CuNaSe (Cmme, orthorhombic), (001)-plane biaxial strain: -2% by DFT (PBEsol) => strong-absorption onset (α = 10 μm⁻¹) 2.881 eV, 589 nm reflectivity 20.94 %, optical constant n at 589 nm 2.687, absorption index k at 589 nm 0.029, optical constant n at 193 nm 1.490, absorption index k at 193 nm 1.414
Ca3BaS4 (P4/mmm, tetragonal) by DFT (PBEsol) => average electron effective mass 0.42 m_0
Ba2SrLu4O9 (R32), at 20 GPa by DFT (PBEsol) => volume per atom 14 Å³ per atom
VHf3O8 (Pm, monoclinic) by DFT (PBEsol) => volume per atom 19 Å³ per atom
CaTi2O5 (P-1) by DFT (PBEsol) => strong-absorption onset (α = 10 μm⁻¹) 3.240 eV, 589 nm reflectivity 18.99 %, optical constant n at 589 nm 2.545, absorption index k at 589 nm 0.000, optical constant n at 193 nm 1.962, absorption index k at 193 nm 1.285
Al3Pd2U (P6/mmm, hexagonal) by MACE-MPA-0 (machine-learned potential) (remark: not the ground state; without LO-TO splitting) => top zone-centre optical mode 392 1/cm
V2RbS2O (P4/mmm, tetragonal) by DFT-LDA => electronic DOS in a window of about ±0.4 eV centered on the Fermi energy 0.442 states/eV per atom, max. atomic spin moment m_s 1.514 Bohr magnetons
Mg6Se5S (P-62m, hexagonal) by r2SCAN meta-GGA => heat of formation -1.5 eV atom⁻¹